Calculated properties

According to DFT (LDA), CoSe [P4/nmm] has a mean carrier speed at the Fermi energy of 2.278 10⁵ m/s.
According to DFT-PBEsol, a neutral B vacancy (site 2 of 6) in B$_2$NP [Cm] (24 atoms/cell) has a max. displacement of host atoms of 0.210 Å.
According to DFT-PBEsol, CoSi [Pnma] has a calculated density of 6.418 g cm⁻³, a nearest-neighbor distance averaged over all atoms of 2.256 Å, an a-axis lattice constant of 5.270 Å, a b-axis lattice constant of 2.873 Å, a unit-cell parameter c of 5.948 Å and a mean nearest-neighbour (NN) distance of cobalt for a coordination number of 6 of 2.300 Å. When CoSi (cubic, P213) is measured, the density is 6.6 g/cm³.
According to GLLB-SC, a sheet of Zr2SnPtS8 [C2/m] (1 layer) has an average electron effective mass of 0.43 m_0.
At the DFT-PBE level, the (112̄0) surface plane of ordered Cs₀.₅Na₀.₅Cl [R3̄m] (thickness t = 8.9 Å) shows an E$_{vac}$ − E$_{CBM}$ of 1.43 eV.
According to DFT-PBEsol, a Sb-on-Si substitution in B20 NiSi (sublattice concentration 1/16) has an energy of substitution of 2.37 eV.
At the PET-OMat-S (machine-learned potential) level, a neutral Pb vacancy in rock-salt PbTe [Fm$\bar{3}$m] (supercell of 32 atoms, under lead-rich conditions) shows an E$_{form}$ of 1.72 eV.
According to r2SCAN+D3(BJ)-ATM, Se substituting for Sb (4-fold site) in beta-SbO2 [C2/c] (1 in 12) (remark: doubtful: it includes the strain energy of another functional's geometry) has an energy of substitution of 4.57 eV.
According to DFT-PBEsol, an AlN(1 1 0) slab [F$\bar{4}$3m] (slab thickness = 6.2 Å) has an E$_{vac}$ − E$_{VBM}$ of 5.81 eV. Measurements on AlN (P63mc) find an ionisation energy of 9.5 eV (air-exposed epitaxial film, unchanged after sputter and anneal, synchrotron ARUPS).
According to DFT-PBE, a CoZrP$_2$(1 0 0) slab [P4/nmm] (slab thickness = 5.4 Å) has a workfunction of 4.35 eV.
According to DFT-PBE, an InAl$_2$P$_3$(0 1 0) slab [Imm2] (slab thickness = 11.9 Å) has an E$_{vac}$ − E$_{CBM}$ of 4.42 eV.
At the DFT-PBE level, the (110) surface of CSi4 [C2/m] (9.5 Å film) shows an electronic density of states near the Fermi level (within about 0.2 eV) of 0.256 states/eV per atom.